| Compound | System | Functional | Remark | Result |
|---|---|---|---|---|
| H-covered Si(110) surface, apart from the reacting sites | reaction Si4H10(g) → Si2H5* + Si2H5* (dissociative adsorption) at two bonded surface atoms (bare Si and bare Si), slab model with a 1.25 nm² lateral cell | transition-state theory on HSE06-D3(BJ)//r²SCAN+rVV10 with a ωB97M-V cluster correction | r2SCAN+rVV10 missed its lab check on barriers; a lower path may exist; crowded by its periodic images | log10 of the rate constant of crossing the barrier in s⁻¹ (from the adsorbed state, 400 °C) 7.6; log10 of the rate constant of crossing the barrier in s⁻¹ (from the adsorbed state, 600 °C) 8.8; log10 of the rate constant of crossing the barrier in s⁻¹ (from the adsorbed state, 800 °C) 9.6; log10 of the rate constant of crossing the barrier in s⁻¹ (from the adsorbed state, 1000 °C) 10.1 |
| hydrogen-passivated Si$_{0.5}$Ge$_{0.5}$(100)-2×1 surface with a single H bonded to every dimer atom | etch step (*Ge)(*GeH)(*Si)Si(OH) + H2O(g) + H2O(g) → (*GeH)(*Si)Si(OH)2 + *GeH + H2O(g) (H2O breaking the Si-Ge back bond, with a second H2O as the proton's relay), initial coordination shell of Si: O at 1.66 Å, Si at 2.36 Å, two Ge at 2.40 and 2.47 Å, rupture of the 2.40 Å bond, supercell area 1.22 nm² | transition-state theory on r²SCAN+rVV10 | this method missed its lab check on barriers; one random arrangement of the alloy | log10 of the rate constant of crossing the barrier in s⁻¹ (from the adsorbed state, 25 °C) -12.3; log10 of the rate constant of crossing the barrier in s⁻¹ (from the adsorbed state, 250 °C) -2.5; log10 of the rate constant of crossing the barrier in s⁻¹ (from the adsorbed state, 600 °C) 2.7 |
| α-cristobalite SiO2(101) with 4.9 single silanols per nm² | reaction O-SiH(NMe2)2* + N2O → O-Si(NMe2)2(OH)* + N2 (oxidant's insertion; following O-H* + SiH(NMe2)3 → O-SiH(NMe2)2* + HNMe2; the grafted Si is bonded to one O of the surface), 1.63 nm² cell | transition-state theory on r²SCAN+rVV10 | not checked against measurements | log10 of the rate constant of crossing the barrier in s⁻¹ (from the adsorbed state, 300 °C) -4.7; log10 of the rate constant of crossing the barrier in s⁻¹ (from the adsorbed state, 400 °C) -2.1 |
| 2×1 H/Si(001) surface with one C atom dimerized with the first atom | reaction H* + H* → H2(g) (recombinative desorption) at neighbouring atoms of two dimers in one row (Si-H and Si-H), slab model with a 2.36 nm² lateral cell | transition-state theory on r²SCAN+rVV10 | this method missed its lab check on barriers | log10 of the rate constant of crossing the barrier in s⁻¹ (400 °C) -3.4; log10 of the rate constant of crossing the barrier in s⁻¹ (600 °C) 0.6; log10 of the rate constant of crossing the barrier in s⁻¹ (800 °C) 3.2; log10 of the rate constant of crossing the barrier in s⁻¹ (1000 °C) 5.0 |
| β-Si$_{3}$N$_{4}$(0001) surface with 6.0 NH$_{2}$/nm² and 6.0 NH/nm² | reaction N-H* + Hf(OMe)4 → N-Hf(OMe)3* + MeOH (first ligand exchange), slab model with a 1.50 nm² lateral cell | transition-state theory on rev-vdW-DF2//r²SCAN+rVV10 | r2SCAN+rVV10 missed its lab check on barriers; the products lie above the transition state | log10 of the rate constant of crossing the barrier in s⁻¹ (from the adsorbed state, 100 °C) 4.0; log10 of the rate constant of crossing the barrier in s⁻¹ (from the adsorbed state, 200 °C) 5.9; log10 of the rate constant of crossing the barrier in s⁻¹ (from the adsorbed state, 300 °C) 7.1; log10 of the rate constant of crossing the barrier in s⁻¹ (from the adsorbed state, 400 °C) 7.9 |